Computed values

Compound & Space group & Functional & Energy of mixing from Sn2GeSi3N8 and Hf2GeSi3N8 in the Pm structure [meV/atom] \\
\hline
HfSnGeSi3N8 & Pm, #6 & PBE & 5.207 \\